When an In atom (with a share of the trapped electrons; neighbours O at 2.12, 2.15, 2.26 and 2.54 Å; nearest metal Zn at 2.72 Å; 1.92 Å from the defect) at an O vacancy (charge 0; the missing O was bonded to 2 In and 1 Zn; nearest metals Zn at 1.7 Å, In at 1.9 Å, In at 2.4 Å, Zn at 2.9 Å and Zn at 3.1 Å) in a-InGaZnO₄ model prepared by cooling at 270 K/ps is calculated with HSE06 ΔSCF on r²SCAN geometries (remark: not checked against measurements; a learned potential made the glass), the In 3d BE shift vs. mean In BE of the defect-free film is -0.51 eV.